Computed values

## PbGeO2 (space group C2/m), at 3 GPa
HSE06@PBE results
calculated band gap E_g: 2.29 eV

## InO4ScZn (space group R3m, #160), uniaxial [11-20] strain of -2.4%
LDA results
calculated band gap E_g: 1.76 eV